First-principles data

- Zn2MoO4(SeO3) (space group P21), (001) surface plane, ZnO termination above O, from the bulk band edges: r²SCAN CBM depth below vacuum 3.8 eV
- YAg3P2S8 (space group C2/c), (110) surface, ending in AgS over Ag and S, from the bulk band edges: r²SCAN CBM depth below vacuum 3.1 eV
- Mn(SO4)2 (space group C2/m), (110) surface, ending in O over O and S, from the bulk band edges: HSE06 CBM depth below vacuum 7.0 eV
- Ca4N2S (space group Cmcm), (001) surface, ending in half a plane of CaS over Ca, from the bulk band edges: r²SCAN CBM depth below vacuum 1.3 eV